Computed values

At the r²SCAN+rVV10 with HSE06 band edges level, Fm-3m Al(111) on Ia-3 Lu2O3(110), fit 4 (remark: this method failed a lab check: a barrier's change between two metals on one substrate) shows an electron barrier of 1.41 eV and a hole barrier of 4.30 eV.
At the r²SCAN+rVV10 level, cubic CaO (100) covered by rhombohedral ZnSnF₆ (11-20) shows a work of separation of 0.714 J/m², a shortest distance across of 1.97 Å and an interface dipole of 2.22 eV.
According to r²SCAN+rVV10, trigonal HfS₂ (0001) covered by marcasite-type NiSb₂ (010) has a shortest distance across of 3.03 Å and an interface dipole of -0.536 eV.
According to r²SCAN with hybrid band edges, amorphous Ti₀.₉La₀.₁O₁.₉₅/GaN (remark: a learned potential made the glass) has a hole barrier of 0.884 eV.
At the r²SCAN+rVV10 level, tetragonal K₂PdCl₄ (100) covered by body-centered cubic W (110) (remark: this method failed a lab check: work of separation) shows a work of separation of 0.860 J/m².
At the r²SCAN+rVV10 level, monoclinic Al₂O₃ (100) covered by hexagonal YB₂ (11-20) (remark: this method failed a lab check: work of separation) shows a work of separation of 1.03 J/m².
At the r²SCAN+rVV10 level, orthorhombic InI (010) covered by orthorhombic Sr₂SnS₄ (010) shows a work of separation of 0.405 J/m², a shortest distance across of 2.84 Å and an interface dipole of -0.807 eV.
At the r²SCAN+rVV10 with HSE06 band edges level, a tetragonal Zr₃GeO₈ (101)/columbite-type CaNb₂O₆ (100) heterostructure shows a valence offset (film less substrate) of 0.280 eV and a conduction offset (film less substrate) of 0.710 eV.